alpha-magnesium silver antimonide, (001)-oriented surface
functional: r2SCAN meta-GGA
ionization potential (IP): 4.41 eV

La₂SbH₃ in P-3m1, (01-11)-oriented surface
functional: r2SCAN meta-GGA
ionization potential (IP): 4.10 eV

In₃AlN₄ in Cm, (010)-oriented surface
functional: r2SCAN meta-GGA
ionization potential (IP): 5.50 eV

CaAgSb in Pnma, (210)-oriented surface
functional: r2SCAN meta-GGA
ionization potential (IP): 4.22 eV

HgCd₄Se₅ in P3m1, (11-20)-oriented surface
functional: r²SCAN+rVV10
ionization potential (IP): 5.84 eV

pyrite-type MgSe2 in Pa-3, (100) surface
functional: r2SCAN meta-GGA
ionization potential (IP): 5.67 eV

GdB₂O₄(OH) in P2₁, (101)-oriented surface
functional: r2SCAN meta-GGA
ionization potential (IP): 6.69 eV

K₂(N₃)Br in P4/mbm, (112)-oriented surface
functional: r2SCAN meta-GGA
ionization potential (IP): 5.00 eV

magnesium tetraboride in Pnma, (210)-oriented surface
functional: r2SCAN meta-GGA
ionization potential (IP): 4.32 eV

K₂SnSe₃ in P-1, (101)-oriented surface
functional: r2SCAN meta-GGA
ionization potential (IP): 5.15 eV

GdHCl2 in P63/mmc, (0001) surface
functional: r²SCAN+rVV10
ionization potential (IP): 7.59 eV

farringtonite (trimagnesium phosphate), (011)-oriented surface
functional: r2SCAN meta-GGA
ionization potential (IP): 7.22 eV